Simulation summary

We ran r²SCAN on Nb2W2Al11Zn intermetallic (Immm) (middle pair) and found that its minimum distance between the two zinc atoms is 3.803 angstrom.
We ran PBE+D3(BJ) on In3Ga3Se2Te4 (Cm) and found that its mean atomic volume is 31 Å³ per atom.
We ran vdW-DF-C09 on Ni2GaBi (Pmn21) and found that its theoretical E_gap is 0.0 eV.
When a neutral Ba vacancy in tetragonal BaFe2As2 (I4/mmm) (25-atom cell, from the pure elements) is calculated with PBE (remark: doubtful), the ΔEf is 2.5 eV.
We ran RPBE on ordered TiGe0.5Si1.5 (C2221) and found that its N(E) within ~0.4 eV of EF is 0.349 states/eV per atom.
We ran r²SCAN on a neutral Lu self-interstitial in LuScSi2O7 (C2) (33-atom simulation cell, with respect to the elemental phases) (remark: doubtful) and found that its ΔEf is 3.8 eV.
When a two-dimensional (2D) nanosheet of 1T-tin(IV) selenide (4-layer slab) is calculated with PBE+D3(BJ), the average nearest-neighbor distance is 2.731 angstrom, the separation of the outermost nuclei along the surface normal is 21.27 angstrom and the average spacing between neighboring layers is 6.027 angstrom.
When the (110) face of aluminum arsenide (8.0 Å thick film) is calculated with MS2, the ionization potential is 5.7 eV. As measured, AlAs (F-43m) has an ionisation energy of 6 eV.
We ran PBE on Ba4Zr2SnPbO12 (I4/mmm) and found that its density is 6.763 g cm⁻³, its average nearest-neighbor distance is 2.280 angstrom, its lattice parameter a is 6.024 angstrom, its lattice constant c is 16.91 angstrom, its mean separation ⟨d⟩ between lead and its 6 closest neighbors is 2.176 angstrom and its mean separation ⟨d⟩ between tin and its 6 closest neighbors is 2.086 angstrom.
We ran GW (G₀W₀@PBE) on ordered Al0.25Ga0.75P (P-43m) and found that its theoretical E_gap is 2.1 eV.
We ran PET-MAD-S 1.6 (machine-learned potential) on a neutral N interstitial in LiIn (Pm-3m) (32-atom cell, Li-rich) and found that its ΔEf is 0.6 eV.
When a neutral Ni vacancy in O1-NiO2 (P-3m1) (under -0.5% of biaxial strain in the (0001) plane, 27-atom cell) is calculated with PBE+D3(BJ), the mean outward relaxation of the nearest neighbours around the defect is 0.101 angstrom and the largest host-atom relaxation distance is 0.104 angstrom.
We ran PBEsol on Ga substituting for Li (next to 8 Li) in Li3Au (Fm-3m) (1 in 24) (remark: doubtful) and found that its lattice parameter a is 6.188 angstrom and its doped-site bond distance d_avg, averaged over the 8 nearest neighbours is 2.667 angstrom.
When Cd3SSeTe (Cm) is calculated with AM05 (remark: doubtful), the directionally averaged hole effective mass (harmonic mean) is 0.181 mₑ.
When the (11-20) face of InAuNiSn intermetallic (P3m1) (6.3 Å thick film) is calculated with vdW-DF2, the workfunction is 4.4 eV.
We ran PBE on Cu substituting for Zn in Li6ZnO4 (P42/nmc) (1 in 4) and found that its net spin magnetic moment per cell is 1 μ_B and its largest atomic spin magnetic moment is 0.561 μ_B.